[DFT-PBEsol] tetragonal Ti8Fe2ZnCd intermetallic [I4/mmm, no. 139], [001] axis strained uniaxially by -0.75%: computed energy gap = 0.00 eV
[MGGAC] Si2GeSn [P3m1], -3% biaxial strain in the (10-10) plane: computed energy gap = 0.00 eV
[OFR2] cubic TiCoNiAl intermetallic [F-43m, no. 216]: computed energy gap = 0.00 eV
[HISS] CuIn4AlTe8 [P-42m]: computed energy gap = 1.43 eV
[DFT-r2SCAN] tetragonal V2Cr3 intermetallic [I4/mmm, no. 139]: computed energy gap = 0.00 eV
[DFT-HSE06] monoclinic ordered Mg0.8Cd0.2O [C2/m, no. 12], cell parameters taken from Mg4ZnO5: computed energy gap = 4.91 eV
[rMS-RPBEl] tetragonal PbTiO3: computed energy gap = 2.18 eV
[DFT-r2SCAN] rhombohedral TiGe3C4 [R3m, no. 160], cell parameters taken from TiSi3C4: computed energy gap = 1.11 eV